Computed values

In₅Zn₇N₈ [P3m1]
functional: r2SCANh
ΔH_f: -0.01 eV per atom

Pd₂SrAs₂ [P4/nmm]
functional: r2SCAN
ΔH_f: -0.83 eV per atom

LuCoC2 [Amm2]
functional: r2SCAN
ΔH_f: -0.37 eV per atom

Ti₂Ge₃As [Amm2]
functional: r2SCAN
ΔH_f: -0.38 eV per atom

Zr₄SrN₅ [C2/m]
functional: r2SCAN
ΔH_f: -1.74 eV per atom

CuDyBaTe₃ [Cmcm]
functional: r2SCAN+rVV10
ΔH_f: -1.48 eV per atom

Zr₇UB₁₆ [P6/mmm]
functional: r2SCAN
ΔH_f: -0.95 eV per atom

alpha-NaFeO2-type HfSrN₂
functional: r2SCAN
ΔH_f: -1.61 eV per atom

MoNb₇IrTi₇La₈O₄₈ [P1]
functional: r2SCANh
ΔH_f: -3.27 eV per atom

Ta₁₇HfMnLi₁₇O₃₆ [Cm]
functional: r2SCAN
ΔH_f: -2.56 eV per atom

AlInSe₂ [I4/mcm]
functional: r2SCAN+rVV10
ΔH_f: -0.78 eV per atom

Ti₂CaBaO₆ [Pmc2₁]
functional: r2SCAN
ΔH_f: -3.40 eV per atom

PdBa₂H₄ [Pnma]
functional: r2SCAN+rVV10
ΔH_f: -0.65 eV per atom

Na₂Ba₂O₆ [C2/m]
functional: r2SCAN
ΔH_f: -1.72 eV per atom

In₇ScO₁₂ [R-3]
functional: r2SCAN
ΔH_f: -2.08 eV per atom

GaCsSe₂-mC64
functional: r2SCAN
ΔH_f: -1.18 eV per atom

ScBiO₄ [I4₁md]
functional: r2SCAN+rVV10
ΔH_f: -2.18 eV per atom

AgPtMn₂ [P4/mmm]
functional: r2SCAN
ΔH_f: -0.39 eV per atom

Zr₇Hf₈BiO₃₂ [P1]
functional: r2SCAN
ΔH_f: -3.59 eV per atom

Pt₂CsTe₃ [P-3m1]
functional: r2SCAN+rVV10
ΔH_f: -0.67 eV per atom

LaSbS₃ [P2₁/c]
functional: r2SCAN+rVV10
ΔH_f: -1.39 eV per atom

MgPtAu4Sc2O8 [C2/m]
functional: r2SCAN
ΔH_f: -1.73 eV per atom

Ag₃Cl₂F₂ [P-1]
functional: r2SCAN
ΔH_f: -0.93 eV per atom

SnGe₉Si₆ [F-43m]
functional: r2SCAN
ΔH_f: 0.04 eV per atom